DFT results

| Formula | Symmetry | experiment | Theory | Remark | Result |
|---|---|---|---|---|---|
| CdZnSiO4 | #74 | - | DFT (PBEsol) | - | E_f -1.76 eV atom⁻¹ |
| CsTlCl3 | Pm-3m | CsTlCl3 (perovskite): optical gap = 2.5 eV (approximate) | DFT (PBE) | - | computed band-gap energy 0.00 eV |
| VCoB2 | #119 | - | DFT-LDA | - | computed band-gap energy 0.00 eV |
| CuGa4 | Im-3m | - | DFT-LDA | doubtful: it includes the strain energy of another functional's geometry | E_f 0.06 eV atom⁻¹ |